Calculated properties

BaAg2Se2 (space group I4/mmm), on the lattice of BaAg2S2; DFT (PBEsol); theoretical band gap 0.61 eV
MgHgO2 (space group Pmmn); r²SCANh (remark: doubtful); theoretical band gap 0.55 eV